Si-for-Al substitution at the Σ3 (112)[1-10] STGB of L1_2 Al3Sc, on the Al site under the strongest compression, 1 solute/1.64 nm² / r2SCAN meta-GGA (remark: not checked against measurements) / segregation energy from a substitutional site in bulk Al3Sc (negative if bound) -0.24 eV